DFT results

| Compound | Space group | Functional | Remark | Magnetization M [μB per atom] | experimental value |
|---|---|---|---|---|---|
| Rb₂Sr(O₂)₂Ne | I4̄2d | r²SCAN | - | 0.00 | - |
| SrN | Immm | r²SCAN | - | 0.00 | - |
| SbAs3Se6 | Pm | r2SCAN+rVV10 | - | 0.00 | - |
| NaCrH4 | Cm | r²SCAN | - | 0.00 | - |
| KBaFe₄O₈ | R3 | r²SCAN | - | 0.05 | - |
| PdTiS₂ | R3̄m | r²SCAN | - | 0.00 | - |
| Cs₂MgTiSe₄ | Fddd | GGA-PBE | - | 0.00 | - |
| MnCoGe | P4/nmm | GGA-PBE | - | 0.00 | MnCoGe (TiNiSi type, Pnma): saturation moment per atom 1.38 μB |
| DyRhPt6 | Fm-3m | r²SCAN | 4f moments left out | 0.00 | - |
| C15 CaAl2 | Fd-3m | r²SCAN | - | 0.00 | - |
| HgMo6Se6S2 | R-3 | r²SCAN | - | 0.12 | - |
| LaTaO4 | Cmc21 | HSE | - | 0.00 | - |
| ordered Hf₀.₅Zr₀.₅I₂ | P2/m | GGA-PBE | - | 0.00 | - |
| CuPaO₃ | C2/m | r²SCAN | - | 0.00 | - |
| Sr4BiBr5 | Immm | r2SCAN+rVV10 | - | 0.00 | - |
| MnAu₂Zn | Fm3̄m | r²SCAN | - | 1.07 | MnAu2Zn (B2, Pm-3m): saturation moment per atom 1.15 μB |